Calculated properties

the gas-phase dissociative electron attachment e⁻ + SiMe2(OMe) → SiMe2⁻ + OCH3 | PBE0-D3(BJ)//ωB97X-D3(BJ) (remark: not checked against measurements) | thermochemical threshold energy at 0 K: 3.19 eV
the gas-phase ion-pair formation e⁻ + W(CO)2(PH3) → W(CO)(PH3)⁻ + CO⁺ + e⁻ | CCSD(T)//ωB97X-D3(BJ) (remark: not checked against measurements; some of this molecule's thresholds have a large triples correction) | thermochemical threshold energy at 0 K: 15.35 eV
gas-phase dissociative electron attachment e⁻ + As2 → As⁻ + As, parent molecule: diarsenic | r²SCAN-D4//ωB97X-D3(BJ) (remark: not checked against measurements) | thermochemical threshold energy at 0 K: 3.00 eV
gas-phase dissociative ionization e⁻ + IrMeF3 → IrF3⁺ + CH3 + 2 e⁻ | CCSD(T)//ωB97X-D3(BJ) (remark: not checked against measurements; includes a large, rough spin-orbit shift; a ground state's spin is unsure) | thermochemical threshold energy at 0 K: 12.94 eV
gas-phase dissociative ionization e⁻ + Ti(OtBu)3 → Ti(OtBu)2⁺ + OtBu + 2 e⁻ | ωB97M-V//ωB97X-D3(BJ) (remark: not checked against measurements) | thermochemical threshold energy at 0 K: 10.80 eV
gas-phase dissociative ionization e⁻ + TiCpH → TiH⁺ + Cp + 2 e⁻ | CCSD(T)//ωB97X-D3(BJ) (remark: not checked against measurements) | thermochemical threshold energy at 0 K: 11.26 eV
gas-phase dissociative ionization e⁻ + nacnac → CH3NC(CH3)CHC(CH3)N + CH3⁺ + 2 e⁻, parent molecule: the neutral radical of the N,N'-dimethyl-2,4-pentanediiminato ligand | B2GP-PLYP-D3(BJ)//ωB97X-D3(BJ) (remark: not checked against measurements; spin-contaminated) | thermochemical threshold energy at 0 K: 12.72 eV
the gas-phase ion-pair formation e⁻ + Si(CH2tBu)F3 → SiF3⁻ + CH2tBu⁺ (rearranged) + e⁻ | ωB97M-V//ωB97X-D3(BJ) (remark: not checked against measurements) | thermochemical threshold energy at 0 K: 8.14 eV
the gas-phase dissociative ionization e⁻ + SnMe3(NH2) → SnMe2(NH2) + CH3⁺ + 2 e⁻ | CCSD(T)//ωB97X-D3(BJ) (remark: not checked against measurements) | thermochemical threshold energy at 0 K: 12.71 eV
the gas-phase dissociative ionization e⁻ + SnClI2 → SnClI⁺ + I + 2 e⁻ | r²SCAN-D4//ωB97X-D3(BJ) (remark: not checked against measurements) | thermochemical threshold energy at 0 K: 10.20 eV
inelastic electron–GeH₂Cl collision yielding the anion Cl⁻ and a GeH₂⁺ cation made of loosely bound fragments in the gas phase | B2GP-PLYP-D3(BJ)//ωB97X-D3(BJ) (remark: not checked against measurements) | thermochemical threshold energy at 0 K: 8.26 eV
gas-phase ion-pair formation e⁻ + AlMe2(nBu) → AlMe2⁻ + nBu⁺ (rearranged) + e⁻ | r²SCAN-D4//ωB97X-D3(BJ) (remark: not checked against measurements) | thermochemical threshold energy at 0 K: 9.44 eV
gas-phase dissociative electron attachment e⁻ + Ge(tBu)Cl3 → Ge(tBu)Cl2 + Cl⁻ | B2GP-PLYP-D3(BJ)//ωB97X-D3(BJ) (remark: not checked against measurements) | thermochemical threshold energy at 0 K: 0.48 eV
electron ionization of gaseous V(SH)₄ with neutral loss of V(SH)₃ to leave SH⁺ and 2 free electrons | B2GP-PLYP-D3(BJ)//ωB97X-D3(BJ) (remark: not checked against measurements) | thermochemical threshold energy at 0 K: 13.36 eV
Br atom elimination from SiHClBr upon gas-phase electron capture to leave the SiHCl⁻ anion | B2GP-PLYP-D3(BJ)//ωB97X-D3(BJ) (remark: not checked against measurements) | thermochemical threshold energy at 0 K: 1.57 eV
dissociative ionization of gas-phase CF₂Cl by electron impact to give CF₂⁺ + Cl + 2e⁻ | CCSD(T)//ωB97X-D3(BJ) (remark: not checked against measurements) | thermochemical threshold energy at 0 K: 13.39 eV
the gas-phase dissociative ionization e⁻ + BF3(SMe2) → BF3 + Me2S⁺ + 2 e⁻ | r²SCAN-D4//ωB97X-D3(BJ) (remark: not checked against measurements) | thermochemical threshold energy at 0 K: 8.89 eV
the gas-phase dissociative ionization e⁻ + RuCl3(OH) → RuCl2(OH) + Cl⁺ + 2 e⁻ | ωB97M-V//ωB97X-D3(BJ) (remark: not checked against measurements; a ground state's spin is unsure) | thermochemical threshold energy at 0 K: 15.47 eV
electron ionization of gaseous CoCl(CO) with neutral loss of CoCl to leave CO⁺ and 2 free electrons | B2GP-PLYP-D3(BJ)//ωB97X-D3(BJ) (remark: not checked against measurements; spin-contaminated; an electronic state is unsure) | thermochemical threshold energy at 0 K: 16.69 eV
gas-phase dissociative ionization e⁻ + SnMe3(NEt2) → SnMe2(NEt2)⁺ + CH3 + 2 e⁻ | r²SCAN-D4//ωB97X-D3(BJ) (remark: not checked against measurements) | thermochemical threshold energy at 0 K: 8.47 eV
gas-phase ion-pair formation e⁻ + ZrCp2Cl2 → ZrCpCl2⁺ + Cp⁻ + e⁻ | r²SCAN-D4//ωB97X-D3(BJ) (remark: not checked against measurements) | thermochemical threshold energy at 0 K: 8.74 eV
the gas-phase dissociative ionization e⁻ + Hdmamp → (CH3)2NCHC(CH3)2OH + H⁺ + 2 e⁻, parent molecule: 1-dimethylamino-2-methyl-2-propanol | ωB97M-V//ωB97X-D3(BJ) | thermochemical threshold energy at 0 K: 17.34 eV
gas-phase ion-pair dissociation e⁻ + YCl₂I → YCl₂⁺ + I⁻ + e⁻ | CCSD(T)//ωB97X-D3(BJ) (remark: not checked against measurements) | thermochemical threshold energy at 0 K: 7.52 eV
electron-induced loss of a singly charged fluorine cation from gas-phase NbF₄Cl leaving neutral NbF₃Cl and 2 free electrons | r²SCAN-D4//ωB97X-D3(BJ) (remark: not checked against measurements) | thermochemical threshold energy at 0 K: 22.88 eV